{"compound": "C9H11NOS", "space_group": "P-1", "method": "r²SCAN+rVV10 shifted to the HSE06 gap", "direct absorption onset at α = 1 μm⁻¹ [eV]": 3.99, "calculated onset energy in excess of the band gap Eg [eV]": 0.05, "direct absorption onset at α = 10 μm⁻¹ [eV]": 3.99, "direct-transition absorption coefficient α(589 nm) [per μm]": 0.00, "ideal solar cell efficiency for a 0.5 μm thick absorber with direct absorption only [%]": 0.0}
{"compound": "C5H4BrNO3", "space_group": "Pna21", "method": "r²SCAN+rVV10 shifted to the HSE06 gap", "direct absorption onset at α = 1 μm⁻¹ [eV]": 3.30, "calculated onset energy in excess of the band gap Eg [eV]": 0.01, "direct absorption onset at α = 10 μm⁻¹ [eV]": 3.33, "direct-transition absorption coefficient α(589 nm) [per μm]": 0.00, "ideal solar cell efficiency for a 0.5 μm thick absorber with direct absorption only [%]": 2.2}
{"compound": "RbK3Cr2O8", "space_group": "P-3m1", "method": "r²SCAN shifted to the HSE06 gap", "direct absorption onset at α = 1 μm⁻¹ [eV]": 4.61, "calculated onset energy in excess of the band gap Eg [eV]": 0.08, "direct absorption onset at α = 10 μm⁻¹ [eV]": 4.67, "direct-transition absorption coefficient α(589 nm) [per μm]": 0.00, "ideal solar cell efficiency for a 0.5 μm thick absorber with direct absorption only [%]": 0.0}
{"compound": "KCd2AcF8 (potassium cadmium actinium fluoride)", "space_group": "I-4m2", "method": "r²SCAN shifted to the HSE06 gap", "direct absorption onset at α = 1 μm⁻¹ [eV]": 6.83, "calculated onset energy in excess of the band gap Eg [eV]": 0.47, "direct absorption onset at α = 10 μm⁻¹ [eV]": 7.36, "direct-transition absorption coefficient α(589 nm) [per μm]": 0.00, "ideal solar cell efficiency for a 0.5 μm thick absorber with direct absorption only [%]": 0.0}
{"compound": "La2NiSnO6", "space_group": "P21/c", "method": "r²SCAN+U shifted to the HSE06 gap", "direct absorption onset at α = 1 μm⁻¹ [eV]": 5.15, "calculated onset energy in excess of the band gap Eg [eV]": 0.38, "direct absorption onset at α = 10 μm⁻¹ [eV]": 5.83, "direct-transition absorption coefficient α(589 nm) [per μm]": 0.00, "ideal solar cell efficiency for a 0.5 μm thick absorber with direct absorption only [%]": 0.0}
{"compound": "tetrafluorobenzene", "space_group": "P21/c", "method": "r²SCAN+rVV10 shifted to the HSE06 gap", "direct absorption onset at α = 1 μm⁻¹ [eV]": 5.33, "calculated onset energy in excess of the band gap Eg [eV]": 0.39, "direct absorption onset at α = 10 μm⁻¹ [eV]": 5.36, "direct-transition absorption coefficient α(589 nm) [per μm]": 0.00, "ideal solar cell efficiency for a 0.5 μm thick absorber with direct absorption only [%]": 0.0}
{"compound": "RbMnScS3", "space_group": "Cmcm", "method": "r²SCAN shifted to the HSE06 gap", "direct absorption onset at α = 1 μm⁻¹ [eV]": 2.96, "calculated onset energy in excess of the band gap Eg [eV]": 0.16, "direct absorption onset at α = 10 μm⁻¹ [eV]": 3.16, "direct-transition absorption coefficient α(589 nm) [per μm]": 0.00, "ideal solar cell efficiency for a 0.5 μm thick absorber with direct absorption only [%]": 5.2}
{"compound": "CdPt(PO4)2", "space_group": "C2/m", "method": "r²SCAN shifted to the HSE06 gap", "direct absorption onset at α = 1 μm⁻¹ [eV]": 3.76, "calculated onset energy in excess of the band gap Eg [eV]": 0.47, "direct absorption onset at α = 10 μm⁻¹ [eV]": 4.34, "direct-transition absorption coefficient α(589 nm) [per μm]": 0.00, "ideal solar cell efficiency for a 0.5 μm thick absorber with direct absorption only [%]": 0.4}
{"compound": "Al2Li2SeTe3", "space_group": "C2", "method": "r²SCAN+rVV10 shifted to the HSE06 gap", "direct absorption onset at α = 1 μm⁻¹ [eV]": 3.71, "calculated onset energy in excess of the band gap Eg [eV]": 0.58, "direct absorption onset at α = 10 μm⁻¹ [eV]": 3.90, "direct-transition absorption coefficient α(589 nm) [per μm]": 0.00, "ideal solar cell efficiency for a 0.5 μm thick absorber with direct absorption only [%]": 0.9}
{"compound": "KSr3Br7 (potassium strontium bromide)", "space_group": "Cmcm", "method": "r²SCAN+rVV10 shifted to the HSE06 gap", "direct absorption onset at α = 1 μm⁻¹ [eV]": 5.27, "calculated onset energy in excess of the band gap Eg [eV]": 0.31, "direct absorption onset at α = 10 μm⁻¹ [eV]": 6.39, "direct-transition absorption coefficient α(589 nm) [per μm]": 0.00, "ideal solar cell efficiency for a 0.5 μm thick absorber with direct absorption only [%]": 0.0}
{"compound": "C3H8N10O", "space_group": "P-1", "method": "r²SCAN+rVV10 shifted to the HSE06 gap", "direct absorption onset at α = 1 μm⁻¹ [eV]": 5.35, "calculated onset energy in excess of the band gap Eg [eV]": 0.09, "direct absorption onset at α = 10 μm⁻¹ [eV]": 5.45, "direct-transition absorption coefficient α(589 nm) [per μm]": 0.00, "ideal solar cell efficiency for a 0.5 μm thick absorber with direct absorption only [%]": 0.0}
{"compound": "FeInF6 (iron indium fluoride)", "space_group": "R-3", "method": "r²SCAN+U shifted to the HSE06 gap", "direct absorption onset at α = 1 μm⁻¹ [eV]": 5.41, "calculated onset energy in excess of the band gap Eg [eV]": 0.27, "direct absorption onset at α = 10 μm⁻¹ [eV]": 6.18, "direct-transition absorption coefficient α(589 nm) [per μm]": 0.00, "ideal solar cell efficiency for a 0.5 μm thick absorber with direct absorption only [%]": 0.0}
{"compound": "La3CrTi3O12 (lanthanum chromium titanium oxide)", "space_group": "P1", "method": "r²SCAN+U shifted to the HSE06 gap", "direct absorption onset at α = 1 μm⁻¹ [eV]": 3.65, "calculated onset energy in excess of the band gap Eg [eV]": 0.44, "direct absorption onset at α = 10 μm⁻¹ [eV]": 3.78, "direct-transition absorption coefficient α(589 nm) [per μm]": 0.00, "ideal solar cell efficiency for a 0.5 μm thick absorber with direct absorption only [%]": 0.8}
{"compound": "C22H36CdN6O10S4", "space_group": "P-1", "method": "r²SCAN+rVV10 shifted to the HSE06 gap", "direct absorption onset at α = 1 μm⁻¹ [eV]": 3.75, "calculated onset energy in excess of the band gap Eg [eV]": 0.05, "direct absorption onset at α = 10 μm⁻¹ [eV]": 3.79, "direct-transition absorption coefficient α(589 nm) [per μm]": 0.00, "ideal solar cell efficiency for a 0.5 μm thick absorber with direct absorption only [%]": 0.4}
{"compound": "FrYS2", "space_group": "R-3m", "method": "r²SCAN+rVV10 shifted to the HSE06 gap", "direct absorption onset at α = 1 μm⁻¹ [eV]": 3.51, "calculated onset energy in excess of the band gap Eg [eV]": 0.49, "direct absorption onset at α = 10 μm⁻¹ [eV]": 3.72, "direct-transition absorption coefficient α(589 nm) [per μm]": 0.00, "ideal solar cell efficiency for a 0.5 μm thick absorber with direct absorption only [%]": 1.0}
{"compound": "C12A7", "space_group": "I-4", "method": "r²SCAN shifted to the HSE06 gap", "direct absorption onset at α = 1 μm⁻¹ [eV]": 5.54, "calculated onset energy in excess of the band gap Eg [eV]": 2.37, "direct absorption onset at α = 10 μm⁻¹ [eV]": 6.15, "direct-transition absorption coefficient α(589 nm) [per μm]": 0.00, "ideal solar cell efficiency for a 0.5 μm thick absorber with direct absorption only [%]": 1.0}
{"compound": "NaLiPbO3 (sodium lithium lead oxide)", "space_group": "C2/m", "method": "r²SCAN shifted to the HSE06 gap", "direct absorption onset at α = 1 μm⁻¹ [eV]": 3.20, "calculated onset energy in excess of the band gap Eg [eV]": 0.40, "direct absorption onset at α = 10 μm⁻¹ [eV]": 3.63, "direct-transition absorption coefficient α(589 nm) [per μm]": 0.00, "ideal solar cell efficiency for a 0.5 μm thick absorber with direct absorption only [%]": 2.7}
{"compound": "TiTeO3F2", "space_group": "P21/m", "method": "r²SCAN+rVV10 shifted to the HSE06 gap", "direct absorption onset at α = 1 μm⁻¹ [eV]": 4.49, "calculated onset energy in excess of the band gap Eg [eV]": 0.07, "direct absorption onset at α = 10 μm⁻¹ [eV]": 4.58, "direct-transition absorption coefficient α(589 nm) [per μm]": 0.00, "ideal solar cell efficiency for a 0.5 μm thick absorber with direct absorption only [%]": 0.0}
{"compound": "C14H26Cl4Hg2N2O4P2S2", "space_group": "P-1", "method": "r²SCAN+rVV10 shifted to the HSE06 gap", "direct absorption onset at α = 1 μm⁻¹ [eV]": 3.58, "calculated onset energy in excess of the band gap Eg [eV]": 0.25, "direct absorption onset at α = 10 μm⁻¹ [eV]": 4.66, "direct-transition absorption coefficient α(589 nm) [per μm]": 0.00, "ideal solar cell efficiency for a 0.5 μm thick absorber with direct absorption only [%]": 1.1}
{"compound": "Ca2Ge2O7Zn", "space_group": "P-421m", "method": "r²SCAN shifted to the HSE06 gap", "direct absorption onset at α = 1 μm⁻¹ [eV]": 4.94, "calculated onset energy in excess of the band gap Eg [eV]": 0.03, "direct absorption onset at α = 10 μm⁻¹ [eV]": 5.96, "direct-transition absorption coefficient α(589 nm) [per μm]": 0.00, "ideal solar cell efficiency for a 0.5 μm thick absorber with direct absorption only [%]": 0.0}
{"compound": "MgI2·8H2O", "space_group": "Cmce", "method": "r²SCAN+rVV10 shifted to the HSE06 gap", "direct absorption onset at α = 1 μm⁻¹ [eV]": 5.18, "calculated onset energy in excess of the band gap Eg [eV]": 0.14, "direct absorption onset at α = 10 μm⁻¹ [eV]": 5.82, "direct-transition absorption coefficient α(589 nm) [per μm]": 0.00, "ideal solar cell efficiency for a 0.5 μm thick absorber with direct absorption only [%]": 0.0}
{"compound": "Ba5Ho8Mn4O21 (barium holmium manganese oxide)", "space_group": "I4/m", "method": "r²SCAN+U shifted to the HSE06 gap", "remark": "4f levels left out", "direct absorption onset at α = 1 μm⁻¹ [eV]": 4.16, "calculated onset energy in excess of the band gap Eg [eV]": 0.82, "direct absorption onset at α = 10 μm⁻¹ [eV]": 5.55, "direct-transition absorption coefficient α(589 nm) [per μm]": 0.00, "ideal solar cell efficiency for a 0.5 μm thick absorber with direct absorption only [%]": 0.4}
{"compound": "Bi3ScTi3O12 (bismuth scandium titanium oxide)", "space_group": "Pc", "method": "r²SCAN shifted to the HSE06 gap", "direct absorption onset at α = 1 μm⁻¹ [eV]": 4.19, "calculated onset energy in excess of the band gap Eg [eV]": 0.37, "direct absorption onset at α = 10 μm⁻¹ [eV]": 4.48, "direct-transition absorption coefficient α(589 nm) [per μm]": 0.00, "ideal solar cell efficiency for a 0.5 μm thick absorber with direct absorption only [%]": 0.0}
{"compound": "PbCd2F6 (lead cadmium fluoride)", "space_group": "C2/m", "method": "r²SCAN shifted to the HSE06 gap", "direct absorption onset at α = 1 μm⁻¹ [eV]": 5.60, "calculated onset energy in excess of the band gap Eg [eV]": 1.06, "direct absorption onset at α = 10 μm⁻¹ [eV]": 5.88, "direct-transition absorption coefficient α(589 nm) [per μm]": 0.00, "ideal solar cell efficiency for a 0.5 μm thick absorber with direct absorption only [%]": 0.0}
{"compound": "Cs2SnO12H6", "space_group": "P-3", "method": "r²SCAN+rVV10 shifted to the HSE06 gap", "direct absorption onset at α = 1 μm⁻¹ [eV]": 5.42, "calculated onset energy in excess of the band gap Eg [eV]": 0.52, "direct absorption onset at α = 10 μm⁻¹ [eV]": 5.57, "direct-transition absorption coefficient α(589 nm) [per μm]": 0.00, "ideal solar cell efficiency for a 0.5 μm thick absorber with direct absorption only [%]": 0.0}
{"compound": "Pb(SCN)Cl", "space_group": "Pnma", "method": "r²SCAN shifted to the HSE06 gap + spin-orbit coupling", "direct absorption onset at α = 1 μm⁻¹ [eV]": 3.46, "calculated onset energy in excess of the band gap Eg [eV]": 0.05, "direct absorption onset at α = 10 μm⁻¹ [eV]": 3.72, "direct-transition absorption coefficient α(589 nm) [per μm]": 0.00, "ideal solar cell efficiency for a 0.5 μm thick absorber with direct absorption only [%]": 1.4}
{"compound": "barium chloroarsenate apatite", "method": "r²SCAN shifted to the HSE06 gap", "direct absorption onset at α = 1 μm⁻¹ [eV]": 6.51, "calculated onset energy in excess of the band gap Eg [eV]": 0.36, "direct absorption onset at α = 10 μm⁻¹ [eV]": 7.16, "direct-transition absorption coefficient α(589 nm) [per μm]": 0.00, "ideal solar cell efficiency for a 0.5 μm thick absorber with direct absorption only [%]": 0.0}
{"compound": "EuO6SbTi", "space_group": "P312", "method": "r²SCAN shifted to the HSE06 gap", "direct absorption onset at α = 1 μm⁻¹ [eV]": 3.21, "calculated onset energy in excess of the band gap Eg [eV]": 0.03, "direct absorption onset at α = 10 μm⁻¹ [eV]": 3.29, "direct-transition absorption coefficient α(589 nm) [per μm]": 0.00, "ideal solar cell efficiency for a 0.5 μm thick absorber with direct absorption only [%]": 2.7}
{"compound": "Sillén X1 phase BaBiBrO2", "method": "r²SCAN shifted to the HSE06 gap + spin-orbit coupling", "direct absorption onset at α = 1 μm⁻¹ [eV]": 4.38, "calculated onset energy in excess of the band gap Eg [eV]": 0.48, "direct absorption onset at α = 10 μm⁻¹ [eV]": 4.63, "direct-transition absorption coefficient α(589 nm) [per μm]": 0.00, "ideal solar cell efficiency for a 0.5 μm thick absorber with direct absorption only [%]": 0.0}
{"compound": "Gd211", "space_group": "Pnma", "method": "r²SCAN shifted to the HSE06 gap", "direct absorption onset at α = 1 μm⁻¹ [eV]": 3.74, "calculated onset energy in excess of the band gap Eg [eV]": 0.11, "direct absorption onset at α = 10 μm⁻¹ [eV]": 3.74, "direct-transition absorption coefficient α(589 nm) [per μm]": 0.00, "ideal solar cell efficiency for a 0.5 μm thick absorber with direct absorption only [%]": 0.4}
{"compound": "C9H9BrCuN5", "space_group": "P-1", "method": "r²SCAN+rVV10 shifted to the HSE06 gap", "direct absorption onset at α = 1 μm⁻¹ [eV]": 3.87, "calculated onset energy in excess of the band gap Eg [eV]": 0.28, "direct absorption onset at α = 10 μm⁻¹ [eV]": 4.61, "direct-transition absorption coefficient α(589 nm) [per μm]": 0.00, "ideal solar cell efficiency for a 0.5 μm thick absorber with direct absorption only [%]": 0.3}
{"compound": "barium bismuth niobate", "space_group": "Cmc21", "method": "r²SCAN shifted to the HSE06 gap", "direct absorption onset at α = 1 μm⁻¹ [eV]": 4.49, "calculated onset energy in excess of the band gap Eg [eV]": 0.87, "direct absorption onset at α = 10 μm⁻¹ [eV]": 4.87, "direct-transition absorption coefficient α(589 nm) [per μm]": 0.00, "ideal solar cell efficiency for a 0.5 μm thick absorber with direct absorption only [%]": 0.0}